Simulation summary

RPBE//rev-vdW-DF2 gives the Co(CO)3(NO)* → Co(CO)2(NO)* + CO* step on a mixed Co/Si-terminated CoSi(100) slab carrying 12.8 co-adsorbed H per nm² (1.17 nm² of surface per periodic cell) (remark: the layer rearranges into a higher form than its reference, and a lower one may exist; the barrier may be far too high, as the top wasn't joined to the reactant; no saddle, as the path falls straight to the products) an energy of the proposed path's top relative to the gas-phase reactant of 1.53 eV. RPBE//rev-vdW-DF2 predicts that the reaction Ru(CO)5* → Ru(CO)4* + CO* on Al-terminated RuAl(100) precovered with 22.3 Ru per nm² (1.61 nm² cell) (remark: the program warned about an electronic state; the search may have missed a lower arrangement of the layer; no saddle was found on the path) has an energy of the proposed path's top relative to the gas-phase reactant of -3.89 eV and an energy of the proposed path's top less that on the clean surface, both relative to the gas of -3.24 eV.